DFT results

Q: What does r²SCAN with HSE06 band edges give for a chromium dopant on a silicon site in β-Si₃N₄ (P6₃/m, #176) (growth conditions chosen to minimise the dopant's formation energy, chemical potentials of -0.72 eV (Cr) and -1.6 eV (Si) referenced to the elements) (remark: not checked against measurements)?
A: The formation energy with Fermi level at valence band top (charge +2) is 1.03 eV, the formation energy with Fermi level at valence band top (charge +1) is 0.91 eV, the formation energy with Fermi level at valence band top (charge 0) is 1.96 eV, the formation energy with Fermi level at valence band top (charge -1) is 4.94 eV, the formation energy with Fermi level at valence band top (charge -2) is 9.41 eV and the formation energy with Fermi level in mid gap is 1.96 eV.

Task: estimate the r²SCAN with HSE06 band edges result for interstitial O in B4C (Cm) (in the growth that favours it most, with chemical potentials relative to the elements of -4.32 eV for O) (remark: a lower state may be missing; not checked against measurements).
Answer: formation energy with Fermi level at valence band top (charge 0) 2.58 eV, formation energy with Fermi level at valence band top (charge -2) 10.50 eV and formation energy with Fermi level in mid gap 2.58 eV

Q: What does r²SCAN with HSE06 band edges + a polaron self-interaction correction give for interstitial Ru in ferroelectric LiTaO3 (R3c) (in the growth that favours it most, with chemical potentials relative to the elements of 0 eV for Ru) (remark: a lower state may be missing; not checked against measurements)?
A: The formation energy with Fermi level at valence band top (charge +1) is 0.68 eV.

Task: estimate the r²SCAN with HSE06 band edges result for a gallium dopant on a hafnium site in ZrHfO₄ (P-1, #2) (ordered alloy, under the most favorable growth conditions for the defect, Δμ_Ga = -3.57 eV and Δμ_Hf = -9.21 eV relative to the elemental phases) (remark: not checked against measurements).
Answer: formation energy with Fermi level at valence band top (charge -1) 3.50 eV and formation energy with Fermi level in mid gap 0.81 eV